When ZnCdCu₂F₈ (#97) is calculated with DFT (r2SCAN) (remark: doubtful: it includes the strain energy of another functional's geometry), the E_mix (ref. CdCuF₄ and ZnCuF₄, both I4/mcm) is 5.555 meV atom⁻¹.